When a Pb substitutional on Ag (Pb_Ag) (site 1 of 3) in Pd2Ag5 (#12) (1 of 20 replaced) is calculated with r2SCAN+rVV10+SOC, the D(E) averaged from about 0.4 eV below to about 0.4 eV above E_F is 0.291 states/eV per atom.